According to r²SCAN, CSi₄ (C2/m, monoclinic) has a compression modulus of 122 GPa.
At the vdW-DF3-opt2 level, Ti₃Se₂S₄ (C2/m, monoclinic) shows a compression modulus of 40 GPa.
According to Stillinger-Weber (force field), Hg₃STe₂ (Imm2, orthorhombic) has a compression modulus of 48 GPa.
According to GGA-PBEsol, Ti₃Ta₆Mo₂W (Immm, orthorhombic) has a compression modulus of 194 GPa.
At the SG4 level, La₃O₄At (P4/mmm, tetragonal) shows a compression modulus of 57 GPa.
According to HSE, GaAlNP (P-4m2, tetragonal) has a compression modulus of 128 GPa.
At the PET-OMAD-S (machine-learned potential) level, TiSi₅C₆ (P3m1, trigonal) shows a compression modulus of 200 GPa.
According to MACE-MPA-0 (machine-learned potential), TiRuGe (P-62m) (remark: doubtful: it relaxed to a cell whose proportions differ from the given one's by over 8%) has a compression modulus of 182 GPa.
At the Stillinger-Weber (force field) level, Hg₄SeS₂Te (Pm, monoclinic) shows a compression modulus of 56 GPa.
According to GGA-PBEsol, Li2PbGeCl6 (R3) has a compression modulus of 19 GPa.
At the EAM (force field) level, Mg3Zr2TiPd6 (Immm) shows a compression modulus of 139 GPa.
At the PET-OMat-S (machine-learned potential) level, V₄W (I4/m, tetragonal) shows a compression modulus of 188 GPa.